{"formula": "SnS-structured monolayer SnSiSSe with Si and S uppermost and Sn and Se lowermost", "case": "uniform polarization reversal at fixed lattice", "xc": "HSE06 on r2SCAN+rVV10 geometries", "remark": "not checked against measurements; not at this method's own saddle", "activation barrier for polarization switching [meV per 4-atom cell]": 940.33}
{"formula": "a single W adatom on Ta(110) with Mg in a quarter of its top layer", "xc": "r2SCAN+rVV10", "remark": "the adatom is metastable, as it's lower once it enters or rearranges the surface; the added element's arrangement is assumed", "shortest distance to an Ta atom at the most stable adsorption site [Å]": 2.51, "h_ad at the global-minimum site (zero at the clean surface's outermost atom) [Å]": 1.14, "Bader charge at the most stable site [e]": -0.92, "adatom local spin magnetic moment, magnitude, by Hirshfeld analysis at the energetically most favorable site [Bohr magnetons]": 0.00}
{"formula": "α-GaN", "case": "Li_{Ga}–S_{N} pair, charge +1, spin 1, about Cs symmetry, nucleus: Ga with 4 N at 1.94 to 1.95 Å, 3.53 Å from the atom with the most spin, mean of 2 alike", "xc": "DD-PBE0 on HSE06 geometries", "Voronoi spin population of the atom [electrons]": -0.002}
{"formula": "interstitial O in amorphous In-Zn oxide (In:Zn = 5:1)", "case": "at a site where it rests at charge 0 as a peroxide ion, with O bonded to In at 2.12 Å, In at 2.19 Å, and O bonded to In at 2.18 Å, In at 2.42 Å", "xc": "HISS", "remark": "a learned potential made the glass; not checked against measurements, and a related check on crystals missed; a single hole may be bound too weakly; one site in one model", "(−/2−) double acceptor level below the conduction band [eV]": 1.54, "(−/2−) double acceptor level above the valence band [eV]": 1.33}
{"formula": "nitrogen vacancy (V_N) in the vicinity of the Al2SiO5/GaN(0001) interface", "case": "4.1 Å into the GaN from interface 1, the Ga face, (0001), of GaN against Al2SiO5, total charge +1, reaction: the N vacancy + H2 → 2 H on its cations", "xc": "HISS", "remark": "one path at one site in one model; the H2 is bound to the site; more than one step, with one saddle converged; not checked against measurements", "E_TS − E_FS [eV]": 2.04}
{"formula": "the reaction HCOOH* → COOH* + H* on Mo(110) precovered with 1.7 (CH3)3CN per nm²", "case": "1.75 nm² cell", "xc": "RPBE//rev-vdW-DF2", "remark": "not checked against measurements", "energy of reaction with all species adsorbed separately [eV]": -0.68}
{"formula": "the second transition state in the aqueous cleavage of the Si-C bond of Si(OH)2F-CH3 (a cluster model of a low-k organosilicate) by HF with H3O⁺", "case": "3 further explicit waters, etchant at 1 mol/L, its parts already together, associative path; at this point: Si-C breaks and H transfer", "xc": "B3LYP-D4/C-PCM", "Si–C distance to the leaving group [Å]": 2.030, "imaginary frequency magnitude [cm^-1]": 1208}
{"formula": "amorphous Ga2O3", "case": "O atom (neighbours Ga at 1.87 Å (which has 4 O), Ga at 1.88 Å (5 O), Ga at 1.99 Å (4 O); 2.6 Å from the defect) at an O vacancy holding one H (charge 0; as H on metal; the missing O was bonded to 3 Ga; nearest metals Ga at 1.5 Å, Ga at 1.7 Å, Ga at 2.7 Å, Ga at 2.8 Å and Ga at 3.4 Å)", "xc": "HSE06 on r2SCAN geometries", "remark": "a learned potential made the glass; this form is never the stable one in HSE06", "l = 0 component of the spin population in the atom's PAW augmentation sphere [electrons]": 0.008, "n_p↑ − n_p↓ within the atomic PAW sphere [electrons]": 0.037}
{"formula": "W", "sg": "Pm-3n", "case": "dissolved Si", "xc": "RPBE on r2SCAN geometries", "remark": "the same calculation in r2SCAN missed its lab check", "Q_int (equilibrium, from the most stable site) [eV]": 4.99}
{"formula": "baddeleyite-type HfO2", "case": "In_{Hf}–N_{O} pair, charge +3, spin 1/2, on the O site with 3 Hf at a mean 2.08 Å, about C1 symmetry, nucleus: N with 2 O at 1.34 to 1.37 Å and 2 Hf at 2.43 to 2.58 Å, part of the defect and with the most spin", "xc": "HSE06", "nitrogen-14 hyperfine interaction tensor eigenvalue closest to zero [MHz]": 0.39, "¹⁴N A-tensor eigenvalue of intermediate magnitude [MHz]": 2.03, "A(¹⁴N) principal value (largest in magnitude) [MHz]": 124, "core polarisation term of the ¹⁴N isotropic HFCC [MHz]": -40.5}
{"formula": "3C-SiC", "sg": "F-43m", "case": "Fe on Si's site, net spin 4 μB at charge 0 and 5 μB at charge -1", "xc": "DD-r2SCAN + one-dimensional multiphonon theory with HSE06 coupling", "remark": "from an extrapolated curve; other routes probably dominate; such values missed their lab check badly, and real capture can be far faster", "σ_p (direct multiphonon, 300 K, q = -1) [cm²]": 3.2e-17}
{"formula": "a-InGaZnO (In:Ga:Zn = 1:2:1)", "case": "O atom (bonded to 1 In and 2 Ga; 3.63 Å from the defect) at an O vacancy holding two H (charge 0; as two H on metals; the missing O was bonded to 1 In, 1 Ga and 1 Zn; nearest metals Zn at 1.8 Å, Ga at 2.1 Å, In at 2.6 Å, Ga at 3.1 Å and Ga at 3.2 Å)", "xc": "r2SCAN", "remark": "not checked against measurements; a learned potential made the glass; with the core hole its sign may differ", "O 1s binding energy shift in the initial-state approximation, relative to the O mean in the pristine film [eV]": 0.28, "O 1s binding energy shift in the initial-state approximation, relative to the same atom without the defect [eV]": -0.01}
{"formula": "HF attack on a Si(GeH3)(OH)2-GeH3 cluster representing SiGe with Si–Ge bond rupture in aqueous medium", "case": "1 further explicit water, etchant at 1 mol/L, associative path", "xc": "ωB97M-V/SMD//B3LYP-D4", "remark": "this method missed its lab check; ωB97M-V's barriers for Ge and SiGe are far above those from measured etch rates", "ΔG‡ at 25 °C (maximum rise in G from the reactants or any prior minimum) [kJ mol⁻¹]": 78.7, "log10 of the per-bond transition state theory rate in s⁻¹ at 25 °C in 1 M etchant": -1.0, "log10 of the dilute-limit bimolecular TST rate constant per bond in M⁻¹ s⁻¹ at 25 °C": -1.0}
{"formula": "hexagonal GeO2", "case": "N_{O}–Y_{Ge} pair, charge +1, spin 1/2, about C1 symmetry, nucleus: N with 1 O at 1.33 Å, 1 Ge at 1.89 Å and 1 Y at 2.37 Å, part of the defect and with the most spin", "xc": "HSE06", "remark": "a lower, rearranged state exists; the sign means little, as η is near 1", "e²Qq/h (¹⁴N) [MHz]": -4.47, "quadrupole asymmetry parameter": 0.97}
{"formula": "rock salt-type AlN:Sr,Hf (4.17% Sr, 4.17% Hf, relative to all cations)", "case": "stress-free, one quasi-random Al44Sr2Hf2N48 cell", "xc": "PBEsol", "remark": "not checked against measurements", "a lattice parameter [Å]": 4.137}
{"formula": "bare CoSi2(111), ending in a Si-Co-Si trilayer", "case": "ordered monolayer of the amine C12H27N (R-NH2 → RNH2*, R = dodecyl), 4.1 molecules per nm², 2 per cell", "xc": "r2SCAN+rVV10 on rev-vdW-DF2 geometries", "remark": "not checked against measurements", "Φ_bare [eV]": 5.34}